Simulation summary

Calculations on a free-standing (111) film of 6 cation layers cut from cubic (fluorite, Fm-3m) CeO2 (1×2 cell, bare, doped with 1 Zr for Ce per 102 Å² cell, dopants in the outermost cation layer) with r2SCAN on r2SCAN+rVV10 geometries (remark: not checked against measurements) yield a solution energy (taking up monoclinic ZrO2 and giving off fluorite CeO2) of 0.732 eV per Zr and a vacuum-level offset of the doped film minus that of the undoped film (dopant-side face relative to the opposite face) of 0.03 eV.